Calculated properties

SevenNet-l3i5 (machine-learned potential) predicts that Mn2As5P3 (P1) (remark: doubtful) has an energy relative to the composition-weighted average of MnP<sub>4</sub> and MnAs<sub>4</sub> in their P-1 forms of 40.94 meV/atom.